DFT results

compound; case; theory; C–O distance to the 4 nearest O neighbors [Å]; stretching force constant between carbon and each of its 4 nearest oxygen atoms [eV/Å²]; C–Mg distance to the 4 nearest Mg neighbors [Å]; stretching force constant between carbon and each of its 4 nearest magnesium atoms [eV/Å²]
MgO; C interstitial defect, charge state +4; DFT (PBEsol); 1.42; 10.6; 2.20; 7.6